Calculated properties

With r2SCAN, we obtain for orthorhombic CaNi2Ge in Pmmn a first-neighbor distance r(Ni–Ge) of 2.37 Å and a first-neighbor distance r(Ca–Ni) of 2.85 Å. Calculations on tetragonal HfVGa in I4/mmm with r2SCAN yield a first-neighbor distance r(V–Ga) of 2.66 Å, a NN V–V separation of 2.66 Å and a first-neighbor distance r(Hf–Ga) of 2.74 Å. Calculations on rhombohedral Ca2La2Rh3 in R-3m with r2SCAN yield a first-neighbor distance r(La–Rh) of 2.93 Å and a first-neighbor distance r(Ca–Rh) of 3.10 Å. Calculations on trigonal SrPaNbO6 in P-31c with r2SCAN yield a first-neighbor distance r(Nb–O) of 2.00 Å, a first-neighbor distance r(Pa–O) of 2.17 Å and a first-neighbor distance r(Sr–O) of 2.57 Å.